- GaN, layered hexagonal, buckling suppressed by constraint, cation-site dopants Zn (8.33%) and Ti (8.33%), epitaxial constraint: wurtzite-phase (0001), biaxial strain +2%, single quasirandom configuration, Ga40Zn4Ti4N48: r2SCAN+rVV10 (remark: not checked against measurements) relative energy (wurtzite film = 0) 371.0 meV per formula unit